Simulation summary

At the r²SCAN level, Ru in dilute solid solution in hexagonal Rh2Al5 [P6_3/mmc] (remark: it replaces Rh) shows a solution energy referenced to the solute chemical potential at saturation of 0.15 eV and a volume change of 0.5 Å³ per solute atom.
At the r²SCAN level, Ir in dilute solid solution in tetragonal La3V2N6 [I4/mmm] (remark: it replaces V) shows a solution energy referenced to the solute chemical potential at saturation of 0.96 eV and a volume change of 1.2 Å³ per solute atom.